DFT results

Crystal  Symmetry  Functional  Remark  Mixing enthalpy with respect to Pmm2 Li2CdSiO4 and Pmm2 Na2CdSiO4 [meV per atom]
NaLiCdSiO4  No. 25  PBE  doubtful: it includes the strain energy of another functional's geometry  -6.138